First-principles data

ordered GeSe₀.₇₅S₀.₂₅ (space group P1̄), rhenium substitutional on germanium (Re_Ge), an ordered alloy, on the 2i site with 1 S + 2 Se neighbours at a mean 2.53 Å / r²SCAN+rVV10 with HSE06 band edges / zero phonon line (electron capture at charge 0) 0.93 eV / relaxation energy (electron capture at charge 0) 0.20 eV / mean phonon energy (electron capture at charge 0) 20 meV / lower bound on the Huang Rhys factor (electron capture at charge 0) 10.2 / classical barrier to nonradiative capture (electron capture at charge 0) 0.63 eV / emission width at 300 K (electron capture at charge 0) 0.25 eV
ZrCpCl3 adsorbed on Si-terminated ZrSi2(021) (axes c < a < b) / detailed balance with unit sticking on r²SCAN+rVV10//rev-vdW-DF2 (remark: the same calculation in rev-vdW-DF2 missed its lab check on binding energies) / log10 of the desorption rate constant in s⁻¹ (200 °C) 2.6 / log10 of the desorption rate constant in s⁻¹ (300 °C) 5.3 / log10 of the desorption rate constant in s⁻¹ (400 °C) 7.1
ordered Ga₀.₁₂₅Al₀.₈₇₅N (space group Cm), lithium substitutional on gallium (Li_Ga), an ordered alloy / HSE / emission width at 300 K (electron capture at charge -1) 0.62 eV
HfO₂/SiO₂/strained-Si₀.₇₅Ge₀.₂₅(001) stack (Si in-plane lattice parameter), added C atom (bonded to 1 H at 1.11 Å and 3 Si at 1.96 to 1.97 Å; 2.8 Å into the Si0.75Ge0.25 from the Si0.75Ge0.25/SiO2 interface at the channel's upper face) at C on Si's site with added H (charge 0; spin moment 1 μB; 3.1 Å into the Si0.75Ge0.25 from the Si0.75Ge0.25/SiO2 interface at the channel's upper face) in a stack / HSE (remark: one small model of the interface; the alloy is an ordered stand-in) / intrinsic-atomic-orbital (IAO) charge of C (ground state) -0.82 e
bare Mo(110), band of the antisymmetric C-H stretch of CH2 bonded to C and Ru (2 modes per cell) at the reacting site after the step Ru(dmbd)(CO)3 → Ru(dmbd)(CO)2* + CO* (dmbd = 2,3-dimethylbutadiene), 1.1 nm² cell / GGA-PBEsol (remark: the product may have lower forms) / mean length of the stretching bonds 1.096 Å
one N atom on free-standing monolayer h-BN with a divacancy, where it lands / rev-vdW-DF2 on r²SCAN+rVV10 geometries (remark: bonds of the sheet break open) / net spin moment 1 μB / size of the largest atomic moment that opposes the main one (in its PAW sphere) 0.38 μB / size of the largest atomic moment (in its PAW sphere) 0.52 μB
inward diffusion of B at the Ru(10-10) surface, 1.4 B atoms/nm², from its most stable site up to 2.15 Å deep to that 2.15 to 4.3 Å deep / rev-vdW-DF2 (remark: not checked against measurements; a host atom moved far off its site) / overall barrier (without zero-point energy) 2.55 eV / zero-point correction to the barrier 0.01 eV / rate prefactor (300 °C) 5.6e+12 s⁻¹
non-crystalline SiO₂ bearing 4.1 fluorine atoms per nm², etch step (*O)2SiF2 + ClF3(g) → (*O)SiF3 + *OClF2 (ClF3 breaking the Si-O back bond), at the Si that starts bonded to F at 1.56, F at 1.58, O at 1.60 and O at 1.61 Å, whose 1.61 Å bond breaks, 1.45 nm² cell / transition-state theory on HSE06-D3(BJ)//r²SCAN+rVV10 with a ωB97M-V cluster correction (remark: r2SCAN+rVV10 missed its lab check on barriers; a lower path may exist; one patch of a glass that a learned potential made; one site of one small amorphous model; the surface is metastable, as it has a lower form) / log10 of the rate of crossing the barrier in s⁻¹ (from the gas at 1 Torr, per free site, 25 °C) -11.8 / log10 of the rate of crossing the barrier in s⁻¹ (from the gas at 1 Torr, per free site, 250 °C) -6.5 / log10 of the rate of crossing the barrier in s⁻¹ (from the gas at 1 Torr, per free site, 600 °C) -3.5 / log10 of the rate constant of crossing the barrier in s⁻¹ (from the adsorbed state, 25 °C) -5.9 / log10 of the rate constant of crossing the barrier in s⁻¹ (from the adsorbed state, 250 °C) 1.7 / log10 of the rate constant of crossing the barrier in s⁻¹ (from the adsorbed state, 600 °C) 5.7